Calculated properties

At the r²SCAN+rVV10 level, one CO molecule in vitreous As2Se3 (at one cell's lowest site, centred 3.26 Å from the nearest atom of the undisturbed glass, closest contact O to Se 3.35 Å, at rest) (remark: a learned potential made the glass) shows a Bader charge of the molecule of -0.06 e, a bond length in the molecule of 1.140 Å, a largest displacement of an atom of the glass of 0.30 Å and a strain energy of the glass of 0.03 eV.